Calculated properties

Ni4CoV3 (I4/mmm, tetragonal) was studied in r2SCAN, where its electrons per atom (filled shells, V 3d) equals 4.0, its band centre from the Fermi level (filled shells, V 3d) equals -2.17 eV, its electrons per atom (filled shells, Co 3d) equals 7.8, its band centre from the Fermi level (filled shells, Co 3d) equals -2.72 eV, its electrons per atom (filled shells, Ni 3d) equals 8.8 and its band centre from the Fermi level (filled shells, Ni 3d) equals -2.53 eV. Within r2SCAN, CaTa2O6 (Pm-3) is found to have an electrons per atom (filled shells, Ta 5d) of 2.3, a band centre from the valence band top (filled shells, Ta 5d) of -3.75 eV, an electrons per atom (filled shells, O 2p) of 5.0 and a band centre from the valence band top (filled shells, O 2p) of -2.31 eV. Th4GeAsS2 (P2/m) was studied in r2SCAN+rVV10, where its electrons per atom (filled shells, S 3p) equals 4.3 and its band centre from the Fermi level (filled shells, S 3p) equals -5.26 eV. Within r2SCAN, Al7GaCa2 (P4mm, tetragonal) is found to have an electrons per atom (filled shells, Ga 4s) of 1.1, a band centre from the Fermi level (filled shells, Ga 4s) of -7.33 eV, an electrons per atom (filled shells, Ga 4p) of 2.7, a band centre from the Fermi level (filled shells, Ga 4p) of -3.29 eV, an electrons per atom (filled shells, Al 3p) of 2.4 and a band centre from the Fermi level (filled shells, Al 3p) of -3.55 eV. Within r2SCAN, Zn3Sc4Ge (R-3m, rhombohedral) is found to have an electrons per atom (filled shells, Ge 4p) of 3.5 and a band centre from the Fermi level (filled shells, Ge 4p) of -2.90 eV. K2LiGdCl6 (Fm-3m) was studied in r2SCAN+rVV10, where its electrons per atom (filled shells, K 3p) equals 6.0, its band centre from the valence band top (filled shells, K 3p) equals -11.79 eV, its electrons per atom (filled shells, Gd 5d) equals 1.8, its electrons per atom (filled shells, Gd 4f) equals 7.1, its band centre from the valence band top (filled shells, Gd 4f) equals -2.77 eV and its electrons per atom (filled shells, Cl 3p) equals 5.6. Within r2SCAN, KEuPdO3 (C2/m) is found to have an electrons per atom (filled shells, K 3p) of 5.9, a band centre from the valence band top (filled shells, K 3p) of -13.09 eV, an electrons per atom (filled shells, Eu 5d) of 1.2, a band centre from the valence band top (filled shells, Eu 5d) of -3.26 eV, an electrons per atom (filled shells, Eu 4f) of 6.3 and a band centre from the valence band top (filled shells, Eu 4f) of -1.18 eV. Within r2SCAN, CaPtGeO6 (P-31c) is found to have an electrons per atom (filled shells, Pt 5d) of 7.2, a band centre from the valence band top (filled shells, Pt 5d) of -4.78 eV, an electrons per atom (filled shells, Ge 4s) of 0.6, a band centre from the valence band top (filled shells, Ge 4s) of -7.35 eV, an electrons per atom (filled shells, Ge 4p) of 0.9 and a band centre from the valence band top (filled shells, Ge 4p) of -4.79 eV. Mn2BiTlO6 (R3, rhombohedral) was studied in r2SCAN+U, where its electrons per atom (filled shells, Bi 6p) equals 1.3, its band centre from the valence band top (filled shells, Bi 6p) equals -4.91 eV, its electrons per atom (filled shells, Mn 3d) equals 4.9, its band centre from the valence band top (filled shells, Mn 3d) equals -4.13 eV, its electrons per atom (filled shells, O 2p) equals 5.0 and its band centre from the valence band top (filled shells, O 2p) equals -4.03 eV. Cu2Y2Ge3 (Cmcm, orthorhombic) was studied in r2SCAN, where its electrons per atom (filled shells, Y 4d) equals 2.2, its band centre from the Fermi level (filled shells, Y 4d) equals -2.99 eV, its electrons per atom (filled shells, Cu 3d) equals 9.7, its band centre from the Fermi level (filled shells, Cu 3d) equals -3.68 eV, its electrons per atom (filled shells, Ge 4s) equals 1.3 and its band centre from the Fermi level (filled shells, Ge 4s) equals -9.46 eV. Ga3CoY3 (C2/m, monoclinic) was studied in r2SCAN, where its electrons per atom (filled shells, Y 4d) equals 2.0, its band centre from the Fermi level (filled shells, Y 4d) equals -1.78 eV, its electrons per atom (filled shells, Co 3d) equals 7.7, its band centre from the Fermi level (filled shells, Co 3d) equals -2.03 eV, its electrons per atom (filled shells, Ga 4s) equals 1.1 and its band centre from the Fermi level (filled shells, Ga 4s) equals -6.36 eV. Ga3AgSc3 (C2/m, monoclinic) was studied in r2SCAN, where its electrons per atom (filled shells, Ga 4p) equals 2.7 and its band centre from the Fermi level (filled shells, Ga 4p) equals -2.31 eV.